DFT results

| Crystal | Functional | Remark | ε_s |
|---|---|---|---|
| amorphous Hf65Zr35 oxynitride with 40% N | r2SCAN meta-GGA | a learned potential made the glass | 25.2 |